{"compound": "orthorhombic TiBaO3", "system": "(010)-plane biaxial strain: +2%", "method": "PBEsol", "energy relative to the unstrained cell [meV/atom]": 9.285, "mean in-plane stress, positive in tension [GPa]": 5.786}
{"compound": "OsMnAgO4", "space_group": "P4122", "method": "r²SCAN", "largest spin moment on one atom [μB]": 4.400}